First-principles data

According to ωB97M-V//r²SCAN+rVV10, CF on clean monoclinic HfO2(-111) (molecularly adsorbed at 0.76 per nm²) (remark: not checked against measurements; at best metastable, as a reacted form is lower in r2SCAN+rVV10; a bond of the surface opens) has an E_slab+ads − E_slab − E_ads,free of -2.28 eV.

According to HSE06 hybrid DFT, Nb on Zr's site next to Sr on Zr's site in monoclinic ZrO2 (space group P21/c) (in its lowest form at each charge) (remark: the supercell may bias an open shell's anisotropy; not checked against measurements) has a ∂E^f/∂ε_biax, (001) plane, tensile ε > 0, q = -2, E_F = VBM of -291 meV/% and a strain sensitivity of the charged-state formation energy at the VBM, q = -2, uniaxial tensile stress along [100], signed per unit tensile strain of -134 meV/%.

At the r²SCAN on HSE06 geometries level, the C_N–C_N center in h-boron nitride (space group P63/mmc) (at the measured lattice, charge -1, spin 1/2, about C2v symmetry, nucleus: N with 3 B at 1.41 to 1.45 Å, 2.58 Å from the atom with the most spin) shows a C_Q(¹⁴N) of 0.37 MHz and an atomic spin population (Voronoi partitioning) of -0.004 electrons.

According to HSE06 on r²SCAN geometries, an O atom (bonded to 1 In, 2 Ga and 1 Zn; 3.07 Å from the defect) at interstitial H (charge +1; as a hydroxyl; nearest metals Ga at 2.4 Å, Ga at 2.4 Å, Zn at 2.6 Å, Zn at 2.7 Å and In at 2.8 Å) in amorphous In-Ga-Zn oxide (In:Ga:Zn = 1:2:1) (remark: such values missed their lab check; a learned potential made the glass) has an oxygen-17 quadrupolar coupling C_Q of 1.25 MHz.

At the CCSD(T)//ωB97X-D3(BJ) level, the gas-phase dissociative ionization e⁻ + AlCl2(StBu) → AlCl(StBu)⁺ (rearranged) + Cl + 2 e⁻ (remark: not checked against measurements) shows a thermochemical threshold E_th(0 K) of 11.66 eV.

At the harmonic transition-state theory on rev-vdW-DF2 level, the reaction CH3CH2OH* → CH3CH2O* + H* on Ru(0001) precovered with 2.9 CH2CHCH2 per nm² (1.02 nm² cell) (remark: this method missed its lab check on clean surfaces' barriers) shows a decadic logarithm of the forward rate coefficient in s⁻¹ at 200 °C of 9.1, a decadic logarithm of the forward rate coefficient in s⁻¹ at 300 °C of 9.6, a decadic logarithm of the forward rate coefficient in s⁻¹ at 400 °C of 10.0 and a log10 of the reverse rate constant in s⁻¹ at 300 °C, per site at unit coverages of 2.8.

At the optB88-vdW on rev-vdW-DF2 geometries level, an ordered monolayer of the sulfonic acid C4H10O3S (R-SO3H → RSO3* + ½ H2, R = butyl) on adsorbate-free Al(111) surface (molecular coverage 3.63 nm⁻², 1 per periodic cell) (remark: not checked against measurements; a thicker slab binds a little more weakly) shows a reaction energy per molecule relative to the uncoated surface and gas-phase molecules (negative = favorable) of -2.70 eV.

At the r²SCAN on HSE06 geometries level, Fe_La in hexagonal lanthanum oxide (charge +2, spin 7/2, about Cs symmetry, nucleus: O with 1 Fe at 1.91 Å and 3 La at 2.36 to 2.43 Å, 1.91 Å from the atom with the most spin) (remark: in a test radical the isotropic part was over 25% off the all-electron value) shows a ¹⁷O isotropic hyperfine coupling constant of -10.3 MHz and an anisotropic ¹⁷O hyperfine coupling constant b (A∥ = a + 2b) of -1.90 MHz.